* Zr2Pt2GaBi in I-42d, Tl substituting for Ga, 1 in 4: HSE06 substitutional energy 1.02 eV
* Ti₂FeAl₃ in P6₃/mmc, No. 194, neutral Al vacancy, 36-atom supercell: SOGGA (remark: doubtful) net μ_spin per cell 0.083 μB, largest local magnetic moment (spin contribution) 1.717 μB
* SrRh4Si3 in P4/mmm, neutral Si vacancy (8-fold site), 32-atom cell: PBEsol DOS within ~0.4 eV of EF 0.468 states/eV per atom
* MgZnSc₄Se₈ in F-43m, No. 216: LDA electron effective mass m* 0.23 m₀
* Sc₂FeAl₄Si₂ in I4/mmm, No. 139, neutral Sc vacancy, 36-atom host supercell, chemical potentials taken from the elemental phases: r²SCAN formation enthalpy 3.41 eV
* Ge₅S₆ in C2/m, No. 12: PET-OMat-S (machine-learned potential) θD^el 309.2 K
* Zr₃Ag₃S₈ in R-3m, No. 166, Li-on-Ag substitution (6-fold site), 1-in-6 replacement: PBEsol substitutional energy -2.16 eV
* In7GaTe2Se6 in P3m1, neutral In vacancy (site 6 of 7), 48-atom cell, from the pure elements: r²SCAN+rVV10 formation enthalpy 2.77 eV
* SbSe₂ in P-3m1, No. 164, free-standing 2D crystal, 2-layer stack: LDA DOS within ~0.2 eV of EF 0.551 states/eV per atom
* BaSrNiPtPb6 in Amm2: r²SCAN bulk modulus K 54 GPa
* YbPtSb in F-43m, (110) surface, 11.5 Å film: SOGGA (remark: 4f levels left out) calculated electronic band gap 0.00 eV
* SrI₄ in P-1, No. 2, neutral I vacancy (next to 2 I and 1 Sr), 30-atom supercell: r²SCAN (remark: doubtful: the moment doesn't fit the electron count, so bands are partly filled on this k-mesh) net μ_spin per cell 0.891 μB, largest local magnetic moment (spin contribution) 0.238 μB
* BaYb₂NiO₅, (100) thin film, with a thickness of about 7 Å: r²SCAN (remark: doubtful; 4f levels left out) electron affinity (EA) 1.71 eV
* CsSnFBr2 in P-1, neutral Br vacancy (site 1 of 2), 30-atom cell, from the pure elements: r²SCAN formation enthalpy 3.09 eV
* ScMnRh2 in Fm-3m: PBEsol lowest optical-branch frequency at the BZ center (negative for an imaginary mode) 162.3 cm-1
* Ru₂CoNi₂Al₅ in P4mm, No. 99, neutral Ni vacancy (14-fold site), 40-atom host supercell, chemical potentials taken from the elemental phases: r²SCAN+rVV10 formation enthalpy 1.67 eV
* VW₂GeSi₅ in Fmm2, No. 42, (010) surface plane, 20.4 Å thick: r²SCAN DOS within ~0.2 eV of EF 0.411 states/eV per atom
* Sc2Co3Pt in R-3m: MACE-MPA-0 (machine-learned potential) Hill shear modulus 58.97 GPa, polycrystalline Young's modulus (Hill) 157.2 GPa, C11 249.1 GPa, C12 129.9 GPa, C13 111.1 GPa, C33 216.2 GPa
* Ga₂SiSe in I-42d, No. 122, (110) surface plane, 4.0 Å thick: r²SCAN surface energy 0.58 J/m^2
* BaB2GeO6 in R-3, N substituting for O, 1 in 24: r²SCAN+rVV10 (remark: doubtful) calculated largest energy gap near the Fermi level 2.319 eV
* CoTl2GeO6 in R3, Si substituting for Tl (site 2 of 2), 1 in 8: PBEsol DOS within ~0.4 eV of EF 0.327 states/eV per atom, DOS spin polarization near EF -87.42 %, net μ_spin per cell 11.68 μB, largest local magnetic moment (spin contribution) 2.476 μB
* TaPd in P4/nmm, No. 129, (110) surface plane, 4.6 Å thick: r²SCAN DOS within ~0.2 eV of EF 1.110 states/eV per atom
* Y₂AgAl₈ in P4/mmm, No. 123, neutral Al vacancy (site 1 of 3), 33-atom host supercell, chemical potentials taken from the elemental phases: mBEEF (remark: doubtful: it includes the strain energy of another functional's geometry) formation enthalpy 0.99 eV
* Fe₄Pt₅Ni₄ in P-1, No. 2, neutral Ni-on-Pt antisite (next to 4 Fe and 8 Pt), 26-atom supercell: HSE06 DOS within ~0.4 eV of EF 0.260 states/eV per atom, DOS spin polarization near EF -9.70 %, net μ_spin per cell 37.96 μB, largest local magnetic moment (spin contribution) 3.574 μB
* HgGeSe in P2₁/m, No. 11, (010) surface plane, 7.9 Å thick: r²SCAN electron affinity (EA) 4.10 eV
* LuPdSn in P31m, No. 157, Sc-on-Lu substitution, 1-in-9 replacement: HISS DOS within ~0.4 eV of EF 0.309 states/eV per atom
* Mo₂Zn in P-3m1, No. 164, (10-10) surface plane, 7.7 Å thick: PBEsol surface energy 3.07 J/m^2
* InGa₇P₈ in R3m, No. 160, C-on-P substitution (site 3 of 8), 1-in-24 replacement: r²SCAN lattice constant a 3.862 Å, unit-cell edge length c 76.10 Å, average bond length at the dopant site (4 nearest neighbors) 2.038 Å, volumetric strain based on volume per atom -2.035 %
* Ir₇Rh₃ in C2/m, No. 12, (110) surface plane, 11.0 Å thick: LDA WF 5.66 eV
* NbIrPb in F-43m, No. 216: r²SCAN polycrystalline longitudinal sound velocity 4.387 km/s, transverse acoustic velocity vT in polycrystalline form 2.146 km/s, θD^el 261.2 K
* Ca₂LaN₂ in R-3m, No. 166: HISS calculated electronic band gap 0.00 eV
* SrLa₂ZrO₆ in R3, No. 146: SevenNet-0 (machine-learned potential) C44 40.85 GPa, Poisson's ratio νH in the Hill approximation 0.314